* zinc-blende SiC, Sb_Si, defects of charge +1 at 1 × 10²⁰ cm⁻³, no scattering by free electrons or holes: HSE06 (partly with r2SCAN force constants) + T-matrix and Boltzmann transport (remark: the same calculation in r2SCAN missed its lab check on dopants that give free carriers; the defect's scattering is probably a little low; may not be converged in the phonon mesh; from a small supercell, whose images affect the defect strongly) lattice thermal conductivity at 200 K 276 W/(m K), lattice thermal conductivity at 400 K 173 W/(m K), lattice thermal conductivity at 600 K 126 W/(m K)